According to DFT (r2SCAN), the point defect Au<sub>Zn</sub><sup>0</sup> (5-fold site) in intermetallic Ba<sub>2</sub>Au<sub>4</sub>Zn<sub>3</sub>Ga in P-4m2 (30-atom cell, from the pure elements) has a defect formation enthalpy ΔH<sub>f</sub> of -0.10 eV.